formula  system  functional  remark  result
a-InGaZnO (In:Ga:Zn = 2:1:2)  O atom (bonded to 2 In and 1 Ga; 3.07 Å from the defect) at an O vacancy with one H 3.5 Å away (charge -1; as H on metal; the missing O was bonded to 2 In and 1 Zn; the metals nearest to the vacant site are In at 1.6 Å, Zn at 1.7 Å, Zn at 1.8 Å, In at 3.6 Å and Zn at 4.0 Å)  r²SCAN  not checked against measurements; a learned potential made the glass; metals trap two of the electrons, and in HSE06 such forms are almost never as stable as charge +1; without the cell's charged background, about 0.2 eV higher per unit of positive charge; with the core hole its sign may differ  O 1s binding energy shift in the initial-state approximation, relative to the O mean in the pristine film 0.08 eV; O 1s BE shift (initial state only, same atom, defective minus pristine) 0.07 eV
amorphous gallium zinc oxide with an atomic Ga:Zn ratio of 1:2  O atom (bonded to 1 Ga and 3 Zn; 3.15 Å from the defect) (the higher in shift of 2 such) at an O vacancy (charge 0; the missing O was bonded to 1 Ga and 3 Zn; nearest metals Zn at 1.4 Å, Zn at 1.8 Å, Zn at 1.8 Å, Ga at 3.2 Å and Zn at 3.2 Å)  r²SCAN  not checked against measurements; a learned potential made the glass; includes a lasting rearrangement of the glass; with the core hole its sign may differ  O 1s binding energy shift in the initial-state approximation, relative to the O mean in the pristine film 0.17 eV; O 1s BE shift (initial state only, same atom, defective minus pristine) 0.13 eV
amorphous In-Zn oxide (In:Zn = 1:5)  O atom (neighbours Zn at 1.95 Å (which has 4 O), Zn at 2.02 Å (5 O), Zn at 2.06 Å (5 O), In at 2.29 Å (4 O); 2.26 Å from the defect) at an O vacancy with one H 4.0 Å away (charge -1; as H on metal; the missing O was bonded to 4 Zn; the metals nearest to the vacant site are In at 1.9 Å, Zn at 2.0 Å, Zn at 2.0 Å, Zn at 2.0 Å and In at 3.2 Å)  r²SCAN  not checked against measurements; a learned potential made the glass; it may ionize in a larger cell; metals trap two of the electrons, and in HSE06 such forms are almost never as stable as charge +1; without the cell's charged background, about 0.2 eV higher per unit of positive charge; with the core hole its sign may differ  O 1s binding energy shift in the initial-state approximation, relative to the O mean in the pristine film -0.59 eV; O 1s BE shift (initial state only, same atom, defective minus pristine) -0.56 eV
a-InGaZnO (In:Ga:Zn = 1:3:6)  O atom (bonded to 2 Ga and 1 Zn; 3.81 Å from the defect) at interstitial H (charge +1; as a hydroxyl; nearest metals Ga at 2.4 Å, Zn at 2.6 Å, Zn at 2.6 Å, Ga at 2.8 Å and Zn at 3.1 Å)  r²SCAN  not checked against measurements; a learned potential made the glass; without the cell's charged background, about 0.2 eV higher per unit of positive charge; with the core hole its sign may differ  O 1s binding energy shift in the initial-state approximation, relative to the O mean in the pristine film 0.00 eV; O 1s BE shift (initial state only, same atom, defective minus pristine) 0.09 eV
a-InGaZnO (In:Ga:Zn = 2:3:1)  O atom (bonded to 2 In, 1 Ga and 1 Zn; 3.32 Å from the defect) at an O vacancy (charge +2; the missing O was bonded to 1 In, 2 Ga and 1 Zn; nearest metals In at 2.0 Å, Ga at 2.0 Å, Zn at 2.2 Å, Ga at 2.4 Å and Ga at 3.4 Å)  r²SCAN  not checked against measurements; a learned potential made the glass; includes a lasting rearrangement of the glass; without the cell's charged background, about 0.2 eV higher per unit of positive charge; with the core hole its sign may differ  O 1s binding energy shift in the initial-state approximation, relative to the O mean in the pristine film 0.15 eV; O 1s BE shift (initial state only, same atom, defective minus pristine) 0.32 eV
amorphous gallium zinc oxide with an atomic Ga:Zn ratio of 1:1  O atom (bonded to 1 Ga and 2 Zn; 3.72 Å from the defect) at interstitial H (charge -1; as a hydroxyl; nearest metals Zn at 2.3 Å, Zn at 2.5 Å, Zn at 2.6 Å, Zn at 2.6 Å and Ga at 2.8 Å)  r²SCAN  not checked against measurements; a learned potential made the glass; metals trap two of the electrons; without the cell's charged background, about 0.2 eV higher per unit of positive charge; with the core hole its sign may differ  O 1s binding energy shift in the initial-state approximation, relative to the O mean in the pristine film -0.30 eV; O 1s BE shift (initial state only, same atom, defective minus pristine) -0.01 eV
amorphous In-Ga-Zn oxide (In:Ga:Zn = 1:2:1)  O atom (neighbours Ga at 1.83 Å (which has 4 O), Ga at 1.86 Å (4 O), In at 2.14 Å (6 O)), defect-free, quenched sample 6  r²SCAN  not checked against measurements; a learned potential made the glass  O 1s binding energy shift in the initial-state approximation, relative to the O mean in the pristine film -0.26 eV
amorphous gallium zinc oxide with an atomic Ga:Zn ratio of 2:1  O atom (bonded to 2 Ga and 1 Zn; 3.98 Å from the defect) at an O vacancy (charge 0; the missing O was bonded to 2 Ga and 1 Zn; nearest metals Ga at 1.2 Å, Ga at 1.5 Å, Zn at 2.7 Å, Ga at 3.5 Å and Zn at 3.6 Å)  r²SCAN  not checked against measurements; a learned potential made the glass; includes a lasting rearrangement of the glass; with the core hole its sign may differ  O 1s binding energy shift in the initial-state approximation, relative to the O mean in the pristine film 0.50 eV; O 1s BE shift (initial state only, same atom, defective minus pristine) 0.23 eV